{"compound": "orthorhombic Sr3Mg6In5", "space_group": "#71", "method": "r2SCAN", "DOS at EF [per eV per atom]": 0.50}
{"compound": "orthorhombic V12RuGa3", "space_group": "#47", "method": "r2SCAN", "DOS at EF [per eV per atom]": 1.12}
{"compound": "tetragonal Ca2Ag3InGa4", "space_group": "#115", "method": "r2SCAN", "DOS at EF [per eV per atom]": 0.40}
{"compound": "Ag2PdSn", "space_group": "F-43m", "method": "r2SCAN", "DOS at EF [per eV per atom]": 0.31}
{"compound": "Sc2TiAl3", "space_group": "P63/mmc", "method": "r2SCAN", "DOS at EF [per eV per atom]": 0.75}
{"compound": "orthorhombic LaYCuSi3", "space_group": "#69", "method": "r2SCAN", "DOS at EF [per eV per atom]": 0.29}
{"compound": "hcp Zn", "space_group": "P63/mmc", "method": "r2SCAN", "DOS at EF [per eV per atom]": 0.18}
{"compound": "rhombohedral Y4Ru2Pt", "space_group": "#166", "method": "r2SCAN", "DOS at EF [per eV per atom]": 0.46}
{"compound": "monoclinic Zr6PdAu5", "space_group": "#12", "method": "r2SCAN", "DOS at EF [per eV per atom]": 0.69}
{"compound": "monoclinic Ba3NSe", "space_group": "#15", "method": "r²SCAN+rVV10", "DOS at EF [per eV per atom]": 0.041}
{"compound": "trigonal Sr3CrSb2O9", "space_group": "#164", "method": "r²SCAN+U", "DOS at EF [per eV per atom]": 0.075}
{"compound": "Li2MgPb", "space_group": "Fm-3m", "method": "r2SCAN", "DOS at EF [per eV per atom]": 0.22}
{"compound": "tetragonal Ca2MgPd4Ga3", "space_group": "#115", "method": "r2SCAN", "DOS at EF [per eV per atom]": 0.41}
{"compound": "FePd8Ga2", "space_group": "C2/m", "method": "r2SCAN", "DOS at EF [per eV per atom]": 0.46}
{"compound": "Y2TiIr4Ge3", "space_group": "P-4m2", "method": "r2SCAN", "DOS at EF [per eV per atom]": 0.51}
{"compound": "cubic Ta4Rh2N", "space_group": "#227", "method": "r2SCAN", "DOS at EF [per eV per atom]": 0.62}